Calculated properties

hydroxylated m-HfO2(-111) (2.3 terminal OH/nm², 2.3 bridging OH/nm²), reaction O-H* + MoO2Cl2 → O-MoO2Cl* + HCl at a full inhibitor layer of butanethiol (bound by BuSH + OH* → C4H9S* + H2O; 3.8 per nm²), 10 Pa gas pressure, 1.31 nm² cell / transition-state theory on rev-vdW-DF2//r2SCAN+rVV10 (remark: not checked against measurements; from a constrained structure, not a true saddle; the inhibitors move aside, over an unknown barrier; the products lie above the transition state; with estimated vibrations) / log k (base 10, k in s⁻¹) for the surface reaction from the adsorbed state at 400 °C: 3.0